Computed values

[r2SCAN on HSE06 geometries] GaN, pair made of the N vacancy and Ga-site Ge, charge +1, spin 1/2, about C3v symmetry, nucleus: Ga with 4 N at 1.94 to 1.95 Å, 5.2 Å from the atom with the most spin: ⁶⁹Ga nuclear quadrupole coupling eQV_zz/h = -0.93 MHz, Voronoi atomic spin population ρ = 0.003 electrons